First-principles data

At the HSE level, Mn4C (space group #221) (at the lattice parameters of Mn4N) shows a calculated band gap of 0.00 eV.

According to HSE, Cd3Zn4SSe6 (space group #8) (under uniaxial strain of -0.75% in the [010] direction) has a calculated smallest direct gap of 1.887 eV, an energy relative to the unstrained cell of 0.335 meV/atom and a uniaxial stress, positive in tension of -0.481 GPa.

According to GGA-PBEsol, Mn2Co21B6 (space group #225) (under an applied pressure of 1.5 GPa) has a density of states within about 0.4 eV of the Fermi level of 1.223 states/eV per atom, a spin polarisation near the Fermi level of -18.40 % and a largest spin moment on one atom of 2.287 μB.

According to DFT-LDA, Pt2PbSi2 (space group P63/mmc) (remark: doubtful: it includes the strain energy of another functional's geometry) has a formation energy of -0.46 eV per atom.

At the GGA-PBEsol level, strontium superoxide (SrO4) (space group #15) shows a density of states within about 0.2 eV of the Fermi level of 1.061 states/eV per atom.

In the lab, LuPO4 (I41/amd) shows a refractive index of 1.675 (at 589 nm, in the basal plane). According to DD-PBE0, xenotime-type lutetium(III) phosphate has an onset of strong absorption (10 per μm) of 9.736 eV, a reflectance at 589 nm of 6.629 %, a refractive index at 589 nm of 1.694, an extinction coefficient at 589 nm of 0.000, a refractive index at 193 nm of 1.817 and an extinction coefficient at 193 nm of 0.000.

At the AM05 level, Co2O (space group #58) shows a density of states within about 0.4 eV of the Fermi level of 1.155 states/eV per atom, a spin polarisation near the Fermi level of -79.54 % and a largest spin moment on one atom of 1.907 μB.

At the r²SCAN level, Bi4SnTe4 (space group #12) shows a formation energy of -0.14 eV per atom.

At the RPA@r²SCAN level, PdNi3GeSi3 (space group R3) shows a formation energy of -0.20 eV per atom.

According to r²SCAN, Sr2LiAuIn4 (space group Amm2) has a density of states within about 0.2 eV of the Fermi level of 0.390 states/eV per atom.

According to CAM-B3LYP, GeCO4 (space group I-4) has an onset of strong absorption (10 per μm) of 10.93 eV, a reflectance at 589 nm of 4.733 %, a refractive index at 589 nm of 1.556, an extinction coefficient at 589 nm of 0.000, a refractive index at 193 nm of 1.632 and an extinction coefficient at 193 nm of 0.000.

At the HSE level, ullmannite-type IrBiSe (under uniaxial strain of +0.8% in the [111] direction) shows a volume of 21.0 Å³ per atom.

At the GGA-PBEsol level, BaRhCoSnSi (space group Imm2) shows a formation energy of -0.54 eV per atom.

At the HSE level, Ga3Al2P4As (space group #160) (remark: doubtful: it includes the strain energy of another functional's geometry) shows a formation energy of -0.58 eV per atom.

At the r²SCAN+D3(BJ) level, PtN2O2 (space group #166) (under uniaxial strain of +1.2% in the [1-100] direction) shows an onset of strong absorption (10 per μm) of 2.528 eV, a reflectance at 589 nm of 20.73 %, a refractive index at 589 nm of 2.672, an extinction coefficient at 589 nm of 0.000, a refractive index at 193 nm of 1.765 and an extinction coefficient at 193 nm of 1.105.

According to HSE06+BSE, Mg7MnO8 (space group #123) (uniaxial ε_[110] = +1%, ε⊥ = 0) has a binding energy of the lowest direct exciton of 0.846 eV, a reflectance at 589 nm of 7.799 % and a refractive index at 589 nm of 1.775.

According to r²SCAN, Gd3Te2F4 (space group #139) (remark: doubtful: the run may have ended in a false, metastable or unconverged electronic or spin state) has a density of states within about 0.2 eV of the Fermi level of 1.630 states/eV per atom, a spin polarisation near the Fermi level of -86.14 % and a largest spin moment on one atom of 6.924 μB.

According to DFT-LDA, W4S2Se5Te (space group #156) has a formation energy of -0.58 eV per atom.

At the PET-OMat-S (machine-learned potential) level, V2FePtNi4Pd4 (space group #1) shows a lowest optical phonon at the zone centre (negative if imaginary) of 73.32 cm⁻¹.

According to PET-OMAD-S (machine-learned potential), Ca2ZnNSb (space group #11) (-1% biaxial strain parallel to (100)) has a volume of 21.0 Å³ per atom.

At the GGA-PBEsol level, WTeO6 (space group #143) shows a formation energy of -1.56 eV per atom.

At the HSE level, cadmium aluminum oxide (CdAl2O4) (space group #111) shows a density of 4.149 g/cm³, a mean distance to the nearest neighbour of 1.835 Å, a lattice constant a of 4.227 Å, a lattice constant c of 5.161 Å and a mean distance from the Al site to its 4 nearest neighbours of 1.774 Å.

According to AM05, Ti3Fe4Ga (space group #123) (remark: doubtful) has a density of states within about 0.2 eV of the Fermi level of 0.668 states/eV per atom.

According to AM05, Mn2ZnC (space group #166) has a calculated band gap of 0.00 eV.

According to HSE06+D3, β-GaS (space group P63/mmc) (+4.5% shear strain between [11-20] and [1-100]) has a mean electron effective mass of 0.48 electron masses.

At the optB86b-vdW level, Ag2CuSbTe4 (space group I-4) shows a density of states within about 0.2 eV of the Fermi level of 0.236 states/eV per atom.

At the SG4 level, rubidium lead trichloride (RbPbCl3) (space group #167) shows a volume of 33.9 Å³ per atom.

According to GGA-PBEsol, Ba2TcSe4 (space group #139) (ε_biax = +2.4% in the (100) plane, all other strains zero) has a density of states within about 0.2 eV of the Fermi level of 0.677 states/eV per atom, an energy relative to the unstrained cell of 11.16 meV/atom and a mean in-plane stress, positive in tension of 2.696 GPa.

At the GGA-PBEsol level, LaRhIn4Si2 (space group #123) shows a bulk modulus of 85 GPa.

At the GGA-PBEsol level, YRh2InGe (space group #129) shows a volume of 18.5 Å³ per atom.

At the DFT-LDA level, AgSnGe2Te4 (space group P2/m) shows a density of states within about 0.2 eV of the Fermi level of 0.453 states/eV per atom.

According to HSEsol, AlTaNi2 (space group #123) (remark: doubtful) has a mean Fermi velocity of 6.102 10⁵ m/s.